Calculated properties

Cd₂GeAs₄ in Pnma, No. 62, Au on the Cd site (Au_Cd), sublattice concentration 1/8
functional: r2SCAN+rVV10
remark: doubtful: it includes the strain energy of another functional's geometry
substitution energy: 0.71 eV

Zn₂Ni₇Ca₃ in C2/m, No. 12, In on the Zn site (In_Zn), sublattice concentration 1/6
functional: hybrid DFT (HSE06)
substitution energy: 0.26 eV

NiHf₃Si₃ in C2/m, No. 12, Ge on the Si site (Ge_Si) (next to 7 Hf, 1 Ni and 1 Si), sublattice concentration 1/18
functional: PET-OMat-S (machine-learned potential)
substitution energy: 0.43 eV

PdSrSb in P6₃/mmc, No. 194, Ag on the Pd site (Ag_Pd), sublattice concentration 1/12
functional: DFT (PBEsol)
substitution energy: 0.54 eV

Ti2Sn in P63/mmc, Pd substituting for Sn, 1 in 12
functional: DFT (r2SCAN)
substitution energy: 0.51 eV

D022 vanadium trialuminide, Hf on the Al site (Hf_Al) (site 2 of 2), sublattice concentration 1/27
functional: DFT (PBEsol)
substitution energy: 1.43 eV

NiSi in Pmmn, Sb substituting for Si, 1 in 16
functional: GAM
remark: doubtful: it relaxed to a cell whose proportions differ from the given one's by over 8%
substitution energy: 3.92 eV

Sr2AlNbO6 in Fm-3m, Ni substituting for Nb, 1 in 4
functional: DFT (r2SCAN)
substitution energy: 9.76 eV

barium zirconium oxide (BaZrO₃) in Imma, No. 74, Ta on the Zr site (Ta_Zr), sublattice concentration 1/8
functional: DFT (r2SCAN)
remark: doubtful
substitution energy: 2.33 eV

Zr₄S₂Se₅Te in P3m1, No. 156, As on the S site (As_S) (site 1 of 2), sublattice concentration 1/6
functional: DFT (PBEsol)
remark: doubtful: it includes the strain energy of another functional's geometry
substitution energy: 2.41 eV

Zn₅Mg₃S₅Se₃ in Pm, No. 6, As on the Se site (As_Se) (site 3 of 3), sublattice concentration 1/6
functional: r2SCAN+rVV10
substitution energy: 2.40 eV

Zn4S3Te in Amm2, Se substituting for Te, 1 in 4
functional: DFT (PBEsol)
substitution energy: -0.95 eV